hexagonal beryllium selenide(21-30) slab (space group #186) / r2SCAN+rVV10 / surface energy: 0.74 J/m^2
rock-salt yttrium nitride (space group #225) / r²SCAN / mass density: 5.83 g/cm^3 / decomposition energy (negative if stable): -334 meV atom⁻¹ / cohesive energy of the solid: 6.41 eV per atom; vs lab value: density 5.89 g/cm³ (X-ray density), cohesive energy 1197 kJ/mol (heats of formation)